Simulation summary

ordered ZrIrAl1.5Ga0.5 in Cm was studied in DFT (r2SCAN), where its formation energy equals -0.88 eV per atom.

Bi2Si2O7 in C2/m was studied in DFT-LDA, where its formation energy equals -2.35 eV per atom.

Within OFR2, SrZn3 in R-3m (remark: doubtful: it includes the strain energy of another functional's geometry) is found to have a formation energy of -0.22 eV per atom.

Nb2TiSi2 in P4/mbm was studied in PET-MAD-S 1.6 (machine-learned potential), where its formation energy equals -0.80 eV per atom.

PbCd3Se2Te2 in Amm2 was studied in SCAN (remark: doubtful: it includes the strain energy of another functional's geometry), where its formation energy equals -0.49 eV per atom.

Within PET-MAD-S 1.6 (machine-learned potential), GaCuLaCa in F-43m is found to have a formation energy of -0.35 eV per atom.

Within hybrid DFT (HSE06), NiMg3O4 in Cmmm is found to have a formation energy of -2.48 eV per atom.

AgAu2RhSc4 in R-3m was studied in hybrid DFT (HSE06) (remark: doubtful: it includes the strain energy of another functional's geometry), where its formation energy equals -0.79 eV per atom.

YLa2B6 in R-3m was studied in RPA@r2SCAN (remark: doubtful: it includes the strain energy of another functional's geometry), where its formation energy equals -0.33 eV per atom.

Within DFT (PBEsol), Pd3Rb2S4 in Fddd is found to have a formation energy of -0.78 eV per atom.

ordered MnAsSe2.5S1.5 in P1 was studied in r2SCAN+rVV10, where its formation energy equals -0.39 eV per atom.

Within hybrid DFT (HSE06), RuMgAs in P-62m (remark: doubtful: it includes the strain energy of another functional's geometry) is found to have a formation energy of -0.52 eV per atom.

Within MACE-MPA-0 (machine-learned potential), Mn4FeNi5 in P2/m is found to have a formation energy of -0.02 eV per atom.

AgIrZrSc in F-43m was studied in DFT (r2SCAN), where its formation energy equals -0.59 eV per atom.

Within mBEEF, CuBaSbTe3 in P21/m (remark: doubtful: it includes the strain energy of another functional's geometry) is found to have a formation energy of -0.72 eV per atom.

Within DFT (PBEsol), Ba2Lu2CuAgS6 in Amm2 is found to have a formation energy of -1.70 eV per atom.

Within DFT (PBEsol), Pd5Au2Sb in I4/mmm is found to have a formation energy of -0.28 eV per atom.

ordered Cd0.6Zn0.4Te in I-4m2 was studied in r2SCAN+D3(BJ)-ATM (remark: doubtful: it includes the strain energy of another functional's geometry), where its formation energy equals -0.52 eV per atom.

ZnCuAuHf in F-43m was studied in OFR2 (remark: doubtful: it includes the strain energy of another functional's geometry), where its formation energy equals -0.32 eV per atom.

Co3Pd2Ni3 in P3m1 was studied in hybrid DFT (HSE06) (remark: doubtful: the cell isn't fully relaxed), where its formation energy equals -0.04 eV per atom.

Al3TiRh6Ir6 in Fmm2 was studied in DFT (r2SCAN), where its formation energy equals -0.51 eV per atom.

Ga2IrVZr4 in I4/mmm was studied in SevenNet-0 (machine-learned potential), where its formation energy equals -0.50 eV per atom.

Within r2SCAN+D3(BJ)+SOC, ordered InP0.75Sb0.25 in R3m is found to have a formation energy of -0.28 eV per atom.

Within DFT (r2SCAN), Mg2CdTe3 in Cc is found to have a formation energy of -0.89 eV per atom.

Within DFT-LDA, wolframite-type ScTaO4 in P2/c (remark: doubtful: it includes the strain energy of another functional's geometry) is found to have a formation energy of -3.56 eV per atom.

Within DFT (PBEsol), Sn6PbGeSi4 in C222 (remark: doubtful: it relaxed to a cell whose proportions differ from the given one's by over 8%) is found to have a formation energy of 0.16 eV per atom.

Within DFT (r2SCAN), NbCuO3 in P21/c is found to have a formation energy of -2.16 eV per atom.

Within PET-OMat-S (machine-learned potential), Co4ZnGa3 in R-3m is found to have a formation energy of -0.23 eV per atom.

Within vdW-DF, ordered Ba0.5Ca0.5PtGa in P-3m1 (remark: doubtful: it includes the strain energy of another functional's geometry) is found to have a formation energy of -0.91 eV per atom.

ordered Fe3Si0.75Ge0.25 in Pm-3m was studied in SevenNet-0 (machine-learned potential), where its formation energy equals -0.33 eV per atom.

ordered K2Na0.5Li0.5P in C2/m was studied in DFT (PBEsol), where its formation energy equals -0.30 eV per atom.

BiSr2SbO4BrCl in Pm was studied in hybrid DFT (HSE06), where its formation energy equals -2.08 eV per atom.